According to r²SCAN+D3(BJ), ordered SnS0.5Se1.5 (Cm, No. 8) has an E_f of -0.47 eV per atom.
According to r²SCAN, a (100) slab of barium magnesium platinum germanide (BaMgPtGe2) (I-4m2, No. 119) (4.4 Å film) has a work function of 2.65 eV.
According to r²SCAN, CrPd4Au4 intermetallic (I4/mmm, No. 139) (remark: not the ground state) has an a-axis lattice constant of 8.542 angstrom, a unit-cell parameter c of 3.949 angstrom, a mass density of 14.59 g/cm³, an average nearest-neighbour interatomic distance of 2.793 angstrom and a shortest interatomic contact of 2.792 angstrom.
According to HSE, the (010) surface of Ba2ZnNAs (P21/m) (8.3 Å film) has an average nearest-neighbour interatomic distance of 2.243 angstrom, a film thickness (nucleus to nucleus) of 6.326 angstrom and a shortest interatomic contact of 1.818 angstrom.